β-Si3N4(0001) surface terminated with 6.0 NH2 and 6.0 NH per nm², band of the bend of CH bonded to two C and Hf (the 4th highest in wavenumber of 5 such; 2 modes per cell) at the reacting site after the step N-H* + HfCp(NMe2)3 → N-Hf(C5H5)(NMe2)2* + HNMe2, 1.5 nm² per periodic cell / r2SCAN+rVV10 (remark: such values missed their lab check in r2SCAN+rVV10; the product may have lower forms) / harmonic frequency ω of the band's lowest-frequency mode 905 1/cm / harmonic wavenumber of the highest mode in the band 924 1/cm
Ge(100)-(2×1), with one OH and one H on each dimer, and every OH on the same side of the row, band of the rock of CH2 bonded to C and N (mixed with the rock of CH3 bonded to C; the lower in wavenumber of 2 such; 2 modes per cell) at the reacting site after the step O-H* + Hf(NEtMe)4 → O-Hf(NEtMe)3* + HNEtMe, 1.3 nm² cell / r2SCAN+rVV10 (remark: the product may have lower forms) / harmonic frequency ω of the band's lowest-frequency mode 794 1/cm / harmonic wavenumber of the highest mode in the band 804 1/cm